[r2SCAN+rVV10] perovskite SrTiO3 with 3 Ti replaced by Sn in a supercell of 8 formula units, one quasi-random cell, stress-free, space group P1 (remark: not checked against measurements): O contribution to the valence band maximum = 0.98, proportion of the conduction band edge derived from titanium states = 0.93, proportion of the conduction band edge derived from oxygen states = 0.05
[r2SCAN+rVV10] perovskite BaTiO3 with 4 Hf for Ti in 8 formula units, one quasi-random cell, stress-free, space group Cc (remark: not checked against measurements): O contribution to the valence band maximum = 0.99, proportion of the conduction band edge derived from titanium states = 0.81, proportion of the conduction band edge derived from hafnium states = 0.08, proportion of the conduction band edge derived from oxygen states = 0.08